DFT results

We ran Boltzmann equation in r2SCAN on Sr<sub>3</sub>P<sub>14</sub> (P2<sub>1</sub>/c) and found that its relative coherence contribution to the lattice thermal conductivity at 300 K (BTE, r2SCAN) is 30.00 % and its mean relative spectral width of the phonon modes at 300 K from Boltzmann transport theory at the r²SCAN level is 3.00 %.
When Ti5AlSb2 (I4/mcm) is calculated with r2SCAN, the photon-energy span of the hyperbolic band is 0.00 eV, the CIE 1976 a,b chroma is 5, the L* colour parameter is 73, the a* value is 3, the CIE b* is 3 and the lowest plasma energy ħω_p over all polarisations is 1.78 eV.
We ran r2SCAN+rVV10 on Y<sub>3</sub>Bi<sub>2</sub>Te (Immm) and found that its ΔH<sub>f</sub> is -1.3 eV atom⁻¹.
We ran r2SCAN+U on NdMnO<sub>4</sub> (I4<sub>1</sub>/amd) and found that its mass density is 5.10 g/cm³ and its energy above the convex hull of competing phases is 59 meV/atom.
When chalcopyrite ZnSnP2 (I-42d) is calculated with HSE06 with spin-orbit coupling where it matters, over all directions, the m<sub>e</sub>* is 0.12 m_0.
We ran derived from AMSET without the carriers' screening of phonons (r2SCAN's bands fitted to HSE06's, with spin-orbit coupling), and from the phonons' Boltzmann equation (r2SCAN) on ordered Ga<sub>0.5</sub>Al<sub>0.5</sub>N (Pna2<sub>1</sub>) (temperature: 600, bands: hse06, carriers: holes, doping: 19) and found that its maximum p-type thermoelectric figure of merit at 600 K (κ<sub>L</sub> scaled from 300 K) is 0.0123.
When MnSn<sub>4</sub> (I4/mmm) is calculated with r2SCAN+rVV10, the largest site-resolved magnetic moment is 3.71 μB, the abs(P(E<sub>F</sub>)) is 16 % and the energy by which FM order is favored over the best competing order is 35 meV per magnetic atom.
We ran r2SCAN on ordered TiSn<sub>0.5</sub>Si<sub>1.5</sub> (Pmmn) and found that its V/N is 16 Å3/atom.
When GdRuO4 (C2/c) is calculated with r2SCAN, the magnetic moment is 0.0 μB/atom.
When Ca<sub>3</sub>IrO<sub>6</sub> (P2<sub>1</sub>/c) is calculated with r2SCAN with the gap of HSE06, with independent particles, the thin-film extinction coefficient (k) at λ = 365 nm is 0.77 and the film refractive index at 365 nm is 2.83.
We ran r2SCAN on Tc<sub>3</sub>P (I-42m) and found that its rigidity modulus is 99 GPa and its elastic modulus is 266 GPa.
We ran r2SCAN+U on Ba3SrMo4O16 (P1) and found that its calculated energy gap is 4.4 eV.